DFT results

Within optB86b-vdW, YGeS in P4/nmm, no. 129 is found to have an average DOS within approximately ±0.2 eV of the Fermi level of 0.348 states/eV per atom. Within r2SCAN, LiFeO3 in Pnna (remark: not the ground state) is found to have an average volume per atom of 9 Å^3/atom. Ta-site Zr (site 2 of 3) in TiTa5C3 in R3, no. 146 (1 in 20) was studied in r2SCAN, where its a-axis lattice constant equals 5.380 Å, its cell length c equals 14.86 Å, its average nearest-neighbor distance at the 3-coordinate dopant site equals 2.274 Å and its lattice volume change on a per-atom basis equals 0.867 %. SrPbCuO2F2 in Cmcm, no. 63 was studied in r2SCAN, where its calculated density equals 6.896 g/cm^3, its average distance from each atom to its closest neighbor equals 2.265 Å, its a-axis lattice constant equals 5.618 Å, its b equals 13.10 Å, its cell length c equals 5.604 Å and its average distance from Sr to its 8 nearest neighbors equals 2.563 Å. The (010) surface of PdCu4 in C2/m (3.7 Å film) was studied in r2SCAN+rVV10, where its average DOS within approximately ±0.2 eV of the Fermi level equals 0.334 states/eV per atom. MnAl6Si2 in P-62m, no. 189 was studied in PBEsol, where its average DOS within approximately ±0.2 eV of the Fermi level equals 0.334 states/eV per atom, its polycrystalline shear modulus in the Voigt-Reuss-Hill approximation equals 59.11 GPa, its polycrystalline Young's modulus (Hill) equals 149.0 GPa, its elastic modulus C11 equals 200.0 GPa, its elastic modulus C12 equals 63.97 GPa and its elastic modulus C13 equals 72.79 GPa. Within r2SCAN+D3(BJ), a neutral Mo vacancy (site 2 of 4) in Mo2S3Se in R3m (36-atom cell, from the pure elements) is found to have an energy of formation of 6.0 eV. Sn substituting for Al in Fe2CoAl4 in I4/mmm (1 in 16) was studied in r2SCAN, where its substitution energy equals 1.1 eV.